Calculations on the SrSn$_4$ (110) surface (Cmcm) (film thickness 18.3 Å) with r2SCAN+SOC (remark: doubtful: it includes the strain energy of another functional's geometry) yield a surface energy per unit area of 0.5 J/m².
With LDA, we obtain for the (110) surface of AgCu7 (P4/mmm) (5.5 Å film) (remark: doubtful: it includes the strain energy of another functional's geometry) a surface energy per unit area of 2.1 J/m².
Calculations on the (10-10) surface of Ba2Ag3In6 (P-62m) (22.3 Å film) with WC (remark: doubtful: it includes the strain energy of another functional's geometry) yield a surface energy per unit area of 0.7 J/m².
With r2SCAN+rVV10, we obtain for the (100) surface of MgYAl4 (Immm) (4.5 Å film) a surface energy per unit area of 1.3 J/m².
Calculations on the SrIrCoB$_2$ (100) surface (I$\bar{4}$m2) (film thickness 5.6 Å) with LDA (remark: doubtful: it includes the strain energy of another functional's geometry) yield a surface energy per unit area of 2.2 J/m².
With r²SCAN, we obtain for the CaZn$_2$GaAl (100) surface (I$\bar{4}$m2) (film thickness 10.1 Å) a surface energy per unit area of 1.1 J/m².
With r2SCAN+SOC, we obtain for the CaPtAl$_4$ (110) surface (Cmcm) (film thickness 12.1 Å) a surface energy per unit area of 1.3 J/m².
Calculations on the Sr$_2$SbBr (101) surface (I4$_1$/amd) (film thickness 11.6 Å) with LDA yield a surface energy per unit area of 0.5 J/m².
With HSE06, we obtain for the ordered Rb$_{0.5}$K$_{1.5}$NaAs (11$\bar{2}$0) surface (P3m1) (film thickness 8.0 Å) a surface energy per unit area of 0.3 J/m².
With LDA, we obtain for the (10-11) surface of Pt2AuSn4 (R-3m) (11.3 Å film) (remark: doubtful: it includes the strain energy of another functional's geometry) a surface energy per unit area of 0.8 J/m².
With vdW-DF3-opt2, we obtain for the (11-20) surface of HfN (P63/mmc) (7.9 Å film) (remark: doubtful: it includes the strain energy of another functional's geometry) a surface energy per unit area of 2.9 J/m².
Calculations on the LiMnIrO$_6$ (11$\bar{2}$0) surface (P312) (film thickness 10.0 Å) with r²SCAN yield a surface energy per unit area of 0.6 J/m².
Calculations on the (001) surface of ScNbGe (P4/nmm) (7.4 Å film) with r2SCAN+SOC yield a surface energy per unit area of 1.1 J/m².
Calculations on the (10-10) surface of AuCu2Sn3 (P-3m1) (10.9 Å film) with HSE06 (remark: doubtful: it includes the strain energy of another functional's geometry) yield a surface energy per unit area of 0.8 J/m².
Calculations on the AlSiP$_3$ (001) surface (Pnma) (film thickness 6.1 Å) with WC (remark: doubtful: it includes the strain energy of another functional's geometry) yield a surface energy per unit area of 0.5 J/m².
Calculations on the Rb$_2$ReCl$_6$ (111) surface (Fm$\bar{3}$m) (film thickness 23.0 Å) with HSE06 (remark: not the ground state) yield a surface energy per unit area of 0.1 J/m².
With r²SCAN, we obtain for the Ti$_2$CoIn (100) surface (C2/m) (film thickness 18.5 Å) a surface energy per unit area of 1.7 J/m².
With r2SCAN+rVV10, we obtain for the Zn$_2$HfO$_4$ (010) surface (Pbam) (film thickness 9.6 Å) (remark: doubtful: it includes the strain energy of another functional's geometry) a surface energy per unit area of 0.7 J/m².
Calculations on the Nb$_2$WSi$_2$ (101) surface (P4/mbm) (film thickness 9.3 Å) with PET-OMat-S (machine-learned potential) yield a surface energy per unit area of 2.2 J/m².
Calculations on the ZrRh$_3$Ge$_2$ (10$\bar{1}$0) surface (P6$_3$/mmc) (film thickness 7.3 Å) with r²SCAN yield a surface energy per unit area of 1.9 J/m².
Calculations on the ordered Ga$_{0.2}$Al$_{0.8}$N (100) surface (I$\bar{4}$) (film thickness 7.0 Å) with PET-OMat-S+D3(BJ) (machine-learned potential) yield a surface energy per unit area of 4.3 J/m².
With HSE06, we obtain for the CrMo$_2$CN$_2$ (11$\bar{2}$0) surface (P$\bar{6}$m2) (film thickness 7.0 Å) (remark: doubtful: it includes the strain energy of another functional's geometry) a surface energy per unit area of 2.6 J/m².
Calculations on the CaZnGe (11$\bar{2}$0) surface (P6$_3$/mmc) (film thickness 4.2 Å) with PBEsol yield a surface energy per unit area of 1.1 J/m².
Calculations on the (100) surface of Hf4NbC5 (I4/m) (14.5 Å film) with mBEEF (remark: doubtful: it includes the strain energy of another functional's geometry) yield a surface energy per unit area of 2.3 J/m².